Calculated properties

MnBi2GeS6 (R3), Sb substituting for Bi (site 1 of 2), 1 in 6 by r2SCAN meta-GGA (remark: not the ground state; doubtful: the cells may be in different spin or electronic states, so their differences needn't come from the stated change) => substitution energy -0.43 eV
L10 NiFe (P4/mmm), Ta substituting for Fe, 1 in 16 by SevenNet-l3i5 (machine-learned potential) => substitution energy -0.60 eV
AgGaTe2 (No. 160), Sb-for-Te substitution (SbTe) (next to 1 Ag and 3 Ga), 1/14 substitution by DFT-LDA => substitution energy 0.02 eV
chalcopyrite AgAlSe2, Te-for-Se substitution (TeSe), 1/16 substitution by HSE06 hybrid DFT => substitution energy 0.66 eV
HfRh6Si4 (No. 187), Ir-for-Rh substitution (IrRh) (5-fold site), 1/18 substitution by rVV10 (remark: doubtful: it includes the strain energy of another functional's geometry) => substitution energy 0.24 eV
SrLa2O4 (Fd-3m), Ba substituting for La, 1 in 8 by SevenNet-l3i5 (machine-learned potential) => substitution energy 3.67 eV
Ni12Ti (No. 139), Al-for-Ni substitution (AlNi) (12-fold site), 1/24 substitution by SevenNet-0 (machine-learned potential) => substitution energy -1.84 eV
AlCoPtTi (No. 160), Nb-for-Ti substitution (NbTi), 1/8 substitution by SOGGA11 (remark: doubtful) => substitution energy 1.15 eV